Within BEEF-vdW, intermetallic LaLiIn5 (P4/mmm) is found to have a calculated bandgap energy of 0.00 eV. Within HSE06, Be2Si2P3Sb (C2) is found to have a calculated bandgap energy of 1.37 eV. ordered Mg0.5Zn0.5S (P1) (ordered Cm structure) was studied in HSE06, where its calculated bandgap energy equals 3.85 eV. Within PBEsol+SOC, EuFe5 (P6/mmm) is found to have a calculated bandgap energy of 0.00 eV. Within TASK, rubidium cadmium germanide (Rb2CdGe) (Cmcm) is found to have a calculated bandgap energy of 0.79 eV. Within MN12-SX, Mg2HgZnSeTe3 (Pm) is found to have a calculated bandgap energy of 1.69 eV. Within LDA, intermetallic Hf2MoIn (P4/mmm) is found to have a calculated bandgap energy of 0.00 eV. barium calcium rhodium oxide (Ba3CaRh2O8) (P-3m1) was studied in HSE06, where its calculated bandgap energy equals 1.57 eV. BaHfAsPO8 (Cm) was studied in vdW-DF3-opt2, where its calculated bandgap energy equals 4.58 eV. Within HLE16, CsNa2P (R3m) is found to have a calculated bandgap energy of 1.18 eV. YLuGe2O7 (C2) was studied in HSE06, where its calculated bandgap energy equals 5.75 eV. Sn4Se3SC4N4F4 (Pm) (-0.75% biaxial strain in the (001) plane) was studied in r2SCAN+rVV10, where its calculated bandgap energy equals 2.76 eV. Within HSE06, intermetallic Rh3IrAl4 (P4/mmm) (at a pressure of 10 GPa) is found to have a calculated bandgap energy of 0.00 eV. Within HSE06, TiRhAgAl (I-4m2) is found to have a calculated bandgap energy of 0.00 eV. Mn2B (I4/mcm) (+1.5% uniaxial strain along [100]) was studied in r²SCAN, where its calculated bandgap energy equals 0.00 eV. In the lab, unstrained Mn2B (phase not stated) shows a band gap of 0 eV (a metal, no gap). sodium strontium beryllium fluoride (Na2SrBe2F8) (R-3m) was studied in r2SCAN+rVV10, where its calculated bandgap energy equals 7.94 eV. Within PBEsol, AgIn6Sb (P4/mmm) is found to have a calculated bandgap energy of 0.00 eV. manganese gallium silicide (Mn2Ga2Si) (P-3m1) (under biaxial strain of -3% in the (0001) plane) was studied in WC, where its calculated bandgap energy equals 0.00 eV. Within HSE06, ruthenium platinum nickel silicide (RuPtNi4Si6) (Pmm2) is found to have a calculated bandgap energy of 0.00 eV. Ti2ZrSe2Te4 (P3m1) (under biaxial strain of +0.8% in the (0001) plane) was studied in rVV10, where its calculated bandgap energy equals 0.00 eV. Within evGW0@r2SCAN, Cs2SrSnGeSe4 (Cm) is found to have a calculated bandgap energy of 1.78 eV. TlC4O2F2 (P-1) was studied in PBEsol, where its calculated bandgap energy equals 2.82 eV. Within vdW-DF3-opt1, calcium indium iodide (CaInI3) (Cmcm) is found to have a calculated bandgap energy of 2.69 eV. RbBrCl2 (R-3m) was studied in RS-DDH, where its calculated bandgap energy equals 5.00 eV. intermetallic W2Mo (Cmcm) (under biaxial strain of +0.8% in the (001) plane) was studied in r2SCAN+SOC, where its calculated bandgap energy equals 0.00 eV. Within HSE06, intermetallic Ag5Pt2 (I4/mmm) (lattice fixed to that of Ag5Cu2) is found to have a calculated bandgap energy of 0.00 eV. Within HSE06, cobalt nickel arsenide (CoNiAs) (F-43m) is found to have a calculated bandgap energy of 0.00 eV. titanium hafnium carbide (Ti3HfC3) (Cmcm) was studied in BLYP, where its calculated bandgap energy equals 0.00 eV. Y2InGaC2O2 (P3m1) was studied in DD-r2SCANH, where its calculated bandgap energy equals 2.44 eV. Within DD-r2SCANH, GdAgOTe (P4/nmm) is found to have a calculated bandgap energy of 2.43 eV. MgZn5S4Se2 (P3m1) (at 4 GPa) was studied in PBEsol, where its calculated bandgap energy equals 1.76 eV. intermetallic MnFe2PtCo2 (Cmmm) was studied in GAM, where its calculated bandgap energy equals 0.00 eV.